First-principles data

InAl₃SbAs₃ in P3m1, trigonal
functional: r²SCAN+SOC
directional harmonic mean hole mass ⟨1/mh*⟩⁻¹: 0.230 m0

vacancy-ordered double perovskite Cs2PtBr6 in Fm-3m
functional: DFT-r2SCAN
lowest optical phonon frequency at Γ (imaginary shown as negative): 42.94 1/cm
average κL at 300 K: 0.433 W/m-K
average lattice thermal conductivity of the isotopically pure crystal at 300 K: 0.433 W/m-K

Zn₆HfO₈ in Fm-3m, cubic
functional: WC
remark: doubtful: it includes the strain energy of another functional's geometry
E_f: -1.93 eV atom⁻¹

BaZn2MgSi2O8 in P-3
functional: mTASK
me*: 0.42 m0